compound	symmetry	system	theory	result
TaW3	Immm, no. 71	-2% biaxial strain parallel to (001)	r²SCAN	DOS within ~0.2 eV of EF 0.356 states/eV per atom; average Fermi velocity 8.060 10⁵ m/s; strain-induced change in total energy 20.92 meV/atom; mean in-plane stress (negative in compression) -10.40 GPa
Sr2FeO2F2	I4/mmm	-	r²SCAN	DOS within ~0.2 eV of EF 0.093 states/eV per atom; degree of spin polarisation around EF -42.98 %; highest spin magnetic moment among all atomic sites 3.358 μ_B
TiW2Ir	P42/mmc, no. 131	cell parameters taken from TiV2Ir	GGA-PBEsol	DOS within ~0.2 eV of EF 0.840 states/eV per atom
Hf3CN2	P-62m, no. 189	-	WC	DOS within ~0.2 eV of EF 0.681 states/eV per atom
Pd (palladium)	R-3m, no. 166	-	WC	DOS within ~0.2 eV of EF 2.269 states/eV per atom; average Fermi velocity 2.329 10⁵ m/s; structural energy difference ΔE relative to the fcc phase 19.12 meV/atom
Mo2IrRh	P4/mmm	+2.4% biaxial strain in the (001) plane, other dimensions held	MS2	DOS within ~0.2 eV of EF 0.521 states/eV per atom; average Fermi velocity 6.799 10⁵ m/s; strain-induced change in total energy 36.01 meV/atom; mean in-plane stress (negative in compression) 15.85 GPa
orthorhombic nickel germanide	-	uniaxial [010] strain of +3%, laterally clamped	r²SCAN	DOS within ~0.2 eV of EF 0.317 states/eV per atom; uniaxial stress (tension positive) 5.899 GPa
PtNi3Ge2Si2	Amm2	-	TASK	DOS within ~0.2 eV of EF 0.269 states/eV per atom
SrZn3Ag2	P6/mmm, no. 191	cell parameters taken from SrAu3Ag2	r²SCAN	DOS within ~0.2 eV of EF 0.447 states/eV per atom; directionally averaged bare plasma frequency 6.361 eV; bare in-plane plasma frequency ωp,ab 6.050 eV; ħω_p,c 6.941 eV; (ρλ)_avg over directions 11.99 10⁻¹⁶ Ω m²; basal-plane ρλ 12.52 10⁻¹⁶ Ω m²
YZrC2	P4/mmm, no. 123	cell parameters taken from YZrN2	vdW-DF-cx	DOS within ~0.2 eV of EF 0.381 states/eV per atom; average Fermi velocity 6.763 10⁵ m/s
MgYScPt2	I-4m2	+0.5% biaxial strain in the (001) plane	HSE	DOS within ~0.2 eV of EF 0.511 states/eV per atom; strain-induced change in total energy 0.407 meV/atom; mean in-plane stress (negative in compression) 0.660 GPa
LaIr2B2N	I4/mmm, no. 139	-	r2SCAN+rVV10+SOC	DOS within ~0.2 eV of EF 0.185 states/eV per atom